Calculated properties

r2SCAN+U run on BaCo₂(PO₄)₂ in R3̄, rhombohedral, at 600 K finished: cubic forces at classical thermal displacements percent of harmonic = 20, four phonon percent of heat carrying phonons scattering = 17, tunnelling percent of conductivity = 20
r2SCAN+U run on MnFeSiO₄ in Pnma, orthorhombic, at 600 K finished: cubic forces at classical thermal displacements percent of harmonic = 20, four phonon percent of heat carrying phonons scattering = 18, tunnelling percent of conductivity = 31
r2SCAN+rVV10 run on BaCaS₂ in R3̄m, rhombohedral, at 300 K finished: cubic forces at classical thermal displacements percent of harmonic = 18, four phonon percent of heat carrying phonons scattering = 7, tunnelling percent of conductivity = 2
r2SCAN+U run on HoMnO3 in Pnma, at 300 K finished: cubic forces at classical thermal displacements percent of harmonic = 15, four phonon percent of heat carrying phonons scattering = 8, tunnelling percent of conductivity = 8
r²SCAN run on RuO(PO₄) in C2/c, monoclinic, at 300 K finished: cubic forces at classical thermal displacements percent of harmonic = 14, four phonon percent of heat carrying phonons scattering = 16, tunnelling percent of conductivity = 4
r2SCAN+rVV10 run on ZnGa₂Te₂Se₂ in P1, triclinic, at 600 K finished: cubic forces at classical thermal displacements percent of harmonic = 26, four phonon percent of heat carrying phonons scattering = 14, tunnelling percent of conductivity = 3
r2SCAN+rVV10 run on NaCl-type magnesium telluride, at 300 K finished: cubic forces at classical thermal displacements percent of harmonic = 24, four phonon percent of heat carrying phonons scattering = 22, tunnelling percent of conductivity = 2
r2SCAN+U run on Co₂O(PO₄) in C2/c, monoclinic, at 300 K finished: cubic forces at classical thermal displacements percent of harmonic = 14, four phonon percent of heat carrying phonons scattering = 11, tunnelling percent of conductivity = 8
r²SCAN run on Ca₂OTe in P4/nmm, tetragonal, at 300 K finished: cubic forces at classical thermal displacements percent of harmonic = 17, four phonon percent of heat carrying phonons scattering = 13, tunnelling percent of conductivity = 4
r2SCAN+rVV10 run on CsCuS in Cmcm, orthorhombic, at 300 K finished: cubic forces at classical thermal displacements percent of harmonic = 26, four phonon percent of heat carrying phonons scattering = 18, tunnelling percent of conductivity = 6
r²SCAN run on rhodium tetrafluoride in Fdd2, orthorhombic, at 600 K finished: cubic forces at classical thermal displacements percent of harmonic = 25, four phonon percent of heat carrying phonons scattering = 21, tunnelling percent of conductivity = 12
r2SCAN+U run on orthorhombic erbium orthoferrite, at 300 K finished: cubic forces at classical thermal displacements percent of harmonic = 14, four phonon percent of heat carrying phonons scattering = 10, tunnelling percent of conductivity = 9